Simulation summary

Compound & Symmetry & System & Functional & Thermopower at 600 K for a doping level of 1e+18 cm⁻³ [uV/K] & Thermopower at 600 K for a doping level of 1e+19 cm⁻³ [uV/K] & Thermopower at 600 K for a doping level of 1e+20 cm⁻³ [uV/K] & Thermopower at 600 K for a doping level of 1e+21 cm⁻³ [uV/K] \\
\hline
pyrite-type SiAs2 & Pa-3 & electrons & HSE06 + spin-orbit coupling & 11 & 11 & 11 & 3 \\